Calculated properties

| formula | symmetry | theory | 300 K resistivity of 8-nm-wide square nanowires calculated with the r²SCAN functional [μΩ-cm] |
|---|---|---|---|
| LiCu2Sn | P63/mmc | r2SCAN | 17.1 |